WPd$_4$ in R$\bar{3}$m, rhombohedral
functional: r²SCAN
density of states N(E) averaged over approximately E$_F$ ± 0.2 eV: 1.154 states/eV per atom

ZrPd$_3$Au$_2$ in Cmmm, orthorhombic, +2% biaxial strain in the (001) plane, other dimensions held
functional: PBEsol
density of states N(E) averaged over approximately E$_F$ ± 0.2 eV: 0.354 states/eV per atom
strain energy: 15.04 meV/atom
average of the two in-plane principal stresses (tension taken as positive): 7.072 GPa

CaPtPb$_2$O$_6$ in Cmmm, orthorhombic, +4.5% uniaxial strain along [100], other dimensions held
functional: MS-B86bl
remark: doubtful: the average over energy may be far from the value at the Fermi level itself, and can even change the other way
density of states N(E) averaged over approximately E$_F$ ± 0.2 eV: 0.373 states/eV per atom

Ca$_2$La$_4$Sn$_2$ON in I4/mmm, tetragonal
functional: LDA
density of states N(E) averaged over approximately E$_F$ ± 0.2 eV: 0.686 states/eV per atom

SrPtP in P$\bar{6}$m2, hexagonal
functional: HISS
density of states N(E) averaged over approximately E$_F$ ± 0.2 eV: 0.343 states/eV per atom
mean Fermi speed: 7.753 10⁵ m/s

MoSiC$_2$ in R3m, rhombohedral
functional: PBEsol
density of states N(E) averaged over approximately E$_F$ ± 0.2 eV: 0.396 states/eV per atom
mean Fermi speed: 3.137 10⁵ m/s
shear modulus (VRH average): 98.32 GPa
Young's modulus (Voigt–Reuss–Hill average): 257.3 GPa
c$_{11}$: 389.0 GPa
c$_{12}$: 156.8 GPa

ordered Sn$_{0.25}$Si$_{0.25}$Ge$_{0.5}$ in P3m1, trigonal, at 4.5 GPa
functional: MS2
density of states N(E) averaged over approximately E$_F$ ± 0.2 eV: 0.058 states/eV per atom

MgScCu$_4$ in F$\bar{4}$3m, cubic, on the lattice of MgYCu4
functional: PBEsol
density of states N(E) averaged over approximately E$_F$ ± 0.2 eV: 0.538 states/eV per atom
isotropically averaged Drude plasma energy: 4.643 eV
bulk resistivity × MFP, directional mean: 12.08 10⁻¹⁶ Ω m²

HfNbC$_2$ in R3m, rhombohedral, on the lattice of TiNbC2
functional: MS2
density of states N(E) averaged over approximately E$_F$ ± 0.2 eV: 0.454 states/eV per atom
mean Fermi speed: 3.286 10⁵ m/s

Nb2CuC in R-3m, on the lattice of Nb2AuC
functional: optB88-vdW
density of states N(E) averaged over approximately E$_F$ ± 0.2 eV: 0.637 states/eV per atom
mean Fermi speed: 3.676 10⁵ m/s

ZrTi$_2$NbGe$_2$ in P4mm, tetragonal
functional: HSE06
density of states N(E) averaged over approximately E$_F$ ± 0.2 eV: 0.589 states/eV per atom

VN$_2$S$_6$ in R3, rhombohedral, +2.25% biaxial strain in the (0001) plane, other dimensions held
functional: r²SCAN+D3(BJ)
density of states N(E) averaged over approximately E$_F$ ± 0.2 eV: 0.370 states/eV per atom
strain energy: 8.281 meV/atom
average of the two in-plane principal stresses (tension taken as positive): 3.347 GPa

Ti$_4$CSb$_2$P in P$\bar{3}$m1, trigonal
functional: PBEsol
density of states N(E) averaged over approximately E$_F$ ± 0.2 eV: 0.646 states/eV per atom
shear modulus (VRH average): 48.03 GPa
Young's modulus (Voigt–Reuss–Hill average): 129.1 GPa
c$_{11}$: 169.9 GPa
c$_{12}$: 135.7 GPa
c$_{13}$: 102.8 GPa

Sc$_4$PdAg in Cmmm, orthorhombic
functional: PBEsol
density of states N(E) averaged over approximately E$_F$ ± 0.2 eV: 1.726 states/eV per atom
shear modulus (VRH average): 25.15 GPa
Young's modulus (Voigt–Reuss–Hill average): 67.81 GPa
polycrystalline Poisson's ratio ν (Hill average): 0.348
isotropic aggregate V$_P$: 4.496 km/s
polycrystalline shear wave velocity: 2.170 km/s

LaScNi$_4$In$_2$ in P$\bar{6}$m2, hexagonal
functional: GAM
density of states N(E) averaged over approximately E$_F$ ± 0.2 eV: 0.839 states/eV per atom

Nb$_7$Au in P4/mmm, tetragonal
functional: rev-vdW-DF2
density of states N(E) averaged over approximately E$_F$ ± 0.2 eV: 0.918 states/eV per atom

Ta$_5$Rh in P4/mmm, tetragonal, +2% biaxial strain in the (001) plane, other dimensions held
functional: r²SCAN
density of states N(E) averaged over approximately E$_F$ ± 0.2 eV: 0.815 states/eV per atom
strain energy: 20.98 meV/atom
average of the two in-plane principal stresses (tension taken as positive): 9.199 GPa

Y$_2$RuAl in P4/mmm, tetragonal
functional: vdW-DF-cx
density of states N(E) averaged over approximately E$_F$ ± 0.2 eV: 0.532 states/eV per atom
mean Fermi speed: 4.735 10⁵ m/s

IrAl3 in P-3m1
functional: M06-SX
density of states N(E) averaged over approximately E$_F$ ± 0.2 eV: 0.301 states/eV per atom

Au$_2$TiAl in Fm$\bar{3}$m, cubic
functional: LDA
density of states N(E) averaged over approximately E$_F$ ± 0.2 eV: 0.592 states/eV per atom
mean Fermi speed: 4.248 10⁵ m/s

MgTiCuZn in F$\bar{4}$3m, cubic, +1% biaxial strain in the (110) plane
functional: OFR2
density of states N(E) averaged over approximately E$_F$ ± 0.2 eV: 0.527 states/eV per atom
mean Fermi speed: 4.166 10⁵ m/s

Sc$_3$AlO in Cmmm, orthorhombic
functional: LDA
density of states N(E) averaged over approximately E$_F$ ± 0.2 eV: 0.527 states/eV per atom

ordered Ba$_{0.75}$Sr$_{0.25}$ in Fm$\bar{3}$m, cubic
functional: MS2
density of states N(E) averaged over approximately E$_F$ ± 0.2 eV: 1.523 states/eV per atom
mean Fermi speed: 2.464 10⁵ m/s

Y$_2$Ir$_2$Ag in Immm, orthorhombic
functional: LDA
density of states N(E) averaged over approximately E$_F$ ± 0.2 eV: 0.516 states/eV per atom